Simulation summary

crystal & space group & functional & remark & result \\
\hline
Cu2Zn7Ga2 & C2/m & r2SCAN meta-GGA & - & reflectivity (450 nm) 80 %; reflectivity (550 nm) 79 %; reflectivity (633 nm) 77 %; reflectivity (650 nm) 76 % \\
Ni$_{9}$PdSb$_{2}$ & P4/mmm, No. 123 & r2SCAN meta-GGA & - & local magnetic moment on Pd 0.18 μB \\
Ti$_{2}$PdPt & Cmmm, No. 65 & r2SCAN meta-GGA & - & fractional change in magnetic moment per fractional change in volume 0.89; bulk modulus −V(∂P/∂V) 187 GPa \\
RbMnPaS$_{3}$ & Cmcm, No. 63 & r2SCAN+rVV10 & - & Mn 3d contribution to N(E$_{F}$) in states per eV per Mn atom 0.092; Pa 6d contribution to N(E$_{F}$) in states per eV per Pa atom 0.047; Pa 5f contribution to N(E$_{F}$) in states per eV per Pa atom 0.51; S 3p contribution to N(E$_{F}$) in states per eV per S atom 0.003 \\
Pd$_{8}$In$_{2}$Sb & C2/m, No. 12 & r2SCAN meta-GGA & - & N(E$_{F}$) including spin-orbit coupling 0.42 per eV per atom \\
K$_{2}$H$_{2}$Po & C2/c, No. 15 & r2SCAN+rVV10 shifted to the HSE06 gap & - & principal refractive index at 589 nm (33° from a) 2.07; b-axis refractive index at 589 nm 2.12; refractive index at 53° from [001] at a wavelength of 589 nm 2.13 \\
Ru$_{2}$Ge$_{3}$ & Pbcn, No. 60 & r2SCAN meta-GGA & - & Ru–Ge nearest-neighbor distance 2.40 Å \\
tetragonal Al2Ir2Ni2MnTi & P-4m2 & r2SCAN meta-GGA & - & N(E$_{F}$) including spin-orbit coupling 0.39 per eV per atom; atomisation energy per atom including spin-orbit effects 5.37 eV atom⁻¹ \\
Y6PdSe5 & C2/m & HSE06 hybrid DFT & - & computed energy gap 0.00 eV \\
Sr3P & Pnma & r2SCAN+rVV10 & - & DOS at E$_{F}$ 0.13 per eV per atom \\
C6H12Cl4N2O2Sn & P-1 & r2SCAN+rVV10 & - & elastic constant C$_{44}$ 5.4 GPa; elastic constant C$_{55}$ 6.8 GPa; elastic constant C$_{66}$ 4.0 GPa; elastic constant C$_{14}$ 1.2 GPa; elastic constant C$_{15}$ -2.8 GPa; elastic constant C$_{16}$ -2.0 GPa \\
C$_{28}$H$_{24}$O$_{4}$ & P$\bar{1}$, No. 2 & r2SCAN+rVV10 & - & V/N 9.4 A^3/atom \\
Fe$_{3}$IrP$_{2}$ & Pmc2$_{1}$, No. 26 & r2SCAN meta-GGA & - & formation energy from the elements -0.30 eV atom⁻¹ \\
MgAuIn$_{2}$ & Cmcm, No. 63 & r2SCAN meta-GGA & - & bare Drude plasma energy 5.85 eV; minimum principal-axis bare plasma energy ħω_p,min 4.94 eV; lowest volume plasmon energy E$_{p}$ 11.07 eV; Q$_{LSP}$ (−ε′/ε″) at 633 nm 0.45; fraction of incident sunlight absorbed by an opaque specimen 28 %; daylight transmission at 10 nm thickness 12 % \\
BaSr$_{2}$In$_{2}$ & P4/mbm, No. 127 & r2SCAN meta-GGA & - & Ba 5p PDOS per atom integrated over occupied states 6.0; barium 5p band centre (filled states only, Fermi level at zero) -14.73 eV; In 5s PDOS per atom integrated over occupied states 1.6; indium 5s band centre (filled states only, Fermi level at zero) -5.10 eV; In 5p PDOS per atom integrated over occupied states 3.1; indium 5p band centre (filled states only, Fermi level at zero) -1.09 eV \\
CsBaPO4 & P21/m & r2SCAN meta-GGA & - & P–O nearest-neighbor distance 1.54 Å; Ba–O nearest-neighbor distance 2.70 Å; Cs–O nearest-neighbor distance 3.05 Å \\
Sr$_{2}$PdIrO$_{6}$ & C2/m, No. 12 & r2SCAN meta-GGA & - & compression modulus 125 GPa \\
MnNi$_{2}$Pt & P4/mmm, No. 123 & r2SCAN meta-GGA & - & N(E$_{F}$) including spin-orbit coupling 0.48 per eV per atom; atomisation energy per atom including spin-orbit effects 4.73 eV atom⁻¹ \\
Na$_{2}$VOF$_{4}$ & C2/c, No. 15 & r2SCAN+U & - & average Bader volume of Na 8.4 Å³; average Bader volume of V 7.2 Å³; average Bader volume of O 18.5 Å³; average Bader volume of F 14.9 Å³ \\
Pd$_{6}$SnSbTe & I4mm, No. 107 & r2SCAN meta-GGA & - & Pd 4d contribution to N(E$_{F}$) in states per eV per Pd atom 0.20; Sn 5s contribution to N(E$_{F}$) in states per eV per Sn atom 0.032; Sn 5p contribution to N(E$_{F}$) in states per eV per Sn atom 0.23; Sb 5s contribution to N(E$_{F}$) in states per eV per Sb atom 0.029; Sb 5p contribution to N(E$_{F}$) in states per eV per Sb atom 0.45; Te 5s contribution to N(E$_{F}$) in states per eV per Te atom 0.021 \\
W$_{3}$CoB$_{4}$ & Pmm2, No. 25 & r2SCAN meta-GGA & metallic, and in good metals electrons carry most of the heat & K/G 1.78; speed of longitudinal sound waves 6.56 km s⁻¹; shear-wave speed c$_{s}$ 3.72 km s⁻¹; Debye sound velocity v$_{D}$ 4.14 km s⁻¹; T$_{D}$ 576 K; minimum lattice thermal conductivity 1.7 W/(m K) \\
Al$_{2}$C & P$\bar{3}$m1, No. 164 & r2SCAN meta-GGA & - & shear modulus of elasticity 102 GPa; E-modulus 244 GPa; ν 0.20; crystallographic density D$_{x}$ 2.98 g/cm3; bulk modulus −V(∂P/∂V) 132 GPa; universal anisotropic index 1.2 \\
ZrTa$_{3}$Ru$_{4}$ & Pmmm, No. 47 & r2SCAN meta-GGA & - & color coordinate L* 75; CIELAB a* (+ red, − green) -1; color parameter b* -5; CIELAB chroma 5 \\
NiCu & P4/nmm & r2SCAN meta-GGA & - & bare Drude plasma energy 6.49 eV; minimum principal-axis bare plasma energy ħω_p,min 6.33 eV; lowest volume plasmon energy E$_{p}$ 4.85 eV; width of the transparent region above the plasmon frequency 0.00 eV; Q$_{LSP}$ (−ε′/ε″) at 633 nm 0.78; fraction of incident sunlight absorbed by an opaque specimen 28 % \\